Simulation summary

When ScTiAu2 [#10] (superlattice, 2/2 stacking) is calculated with PBEsol, the ρ is 11.47 g/cm³, the mean nearest-neighbour distance is 2.774 angstrom, the a-axis length is 4.653 angstrom, the lattice parameter b is 3.169 angstrom, the unit-cell edge length c is 9.570 angstrom and the cell angle beta (conventional cell) is 92.66 degrees. When Co4Ni4N [#25] (superlattice, 2/2 stacking) is calculated with PBEsol, the ρ is 8.965 g/cm³, the mean nearest-neighbour distance is 1.982 angstrom, the a-axis length is 5.029 angstrom, the lattice parameter b is 7.111 angstrom, the unit-cell edge length c is 5.020 angstrom and the average distance between each Co atom and its closest neighbour is 1.996 angstrom.